C2/m β-Ga2O3 as a free-standing (100) film of 6 cation layers, indexed on a 12.2 × 3.0 × 5.8 Å cell, 2×1 cell, bare, doped with 1 Sc for Ga per 35 Å² cell, dopants in the second cation layer / one-shot HSE06 on r2SCAN+rVV10 orbitals and geometries (remark: not checked against measurements) / solution energy (taking up bixbyite Sc2O3 and giving off β-Ga2O3): 0.166 eV per Sc